Q: What does GGA-PBEsol give for tetragonal silver lithium bismuth antimonide (Ag₂Li₄BiSb) (space group No. 129) (+0.5% uniaxial strain along [100])?
A: The N(E) within ~0.4 eV of EF is 0.177 states/eV per atom, the elastic strain energy is 0.097 meV/atom and the uniaxial tensile stress (negative in compression) is 0.360 GPa.

Q: What does GGA-PBEsol give for trigonal Cd3 Hg3 Se1 Te5 (space group No. 156)?
A: The V/N is 33.4 Å3/atom.

Task: estimate the HSE result for monoclinic Cu1 Ga1 O4 Si1 (space group No. 9) (-1% biaxial strain in the (001) plane).
Answer: theoretical energy gap 1.75 eV

Task: estimate the GGA-PBEsol result for a 2D slab of barium tin oxide (Ba₃SnO₄) (+2% uniaxial strain along a shortest lattice vector, other dimensions held) (remark: doubtful).
Answer: VBM depth below vacuum 3.59 eV